{"compound": "F7KSc2", "space_group": "#65", "system": "p-type transport", "method": "HSE06 + SOC", "remark": "The holes are so heavy that they may hop rather than move in bands, which the calculation assumes", "peak τ-scaled power factor σS²/τ at 300 K [×10¹⁰ W/(m K² s)]": 18, "peak τ-scaled power factor σS²/τ at 600 K [×10¹⁰ W/(m K² s)]": 22, "peak τ-scaled power factor σS²/τ at 900 K [×10¹⁰ W/(m K² s)]": 22}
{"compound": "ordered Sb2Te1.5Se1.5", "space_group": "#8", "system": "conduction electrons", "method": "HSE06 + SOC", "peak τ-scaled power factor σS²/τ at 300 K [×10¹⁰ W/(m K² s)]": 2.6, "peak τ-scaled power factor σS²/τ at 600 K [×10¹⁰ W/(m K² s)]": 15, "peak τ-scaled power factor σS²/τ at 900 K [×10¹⁰ W/(m K² s)]": 33}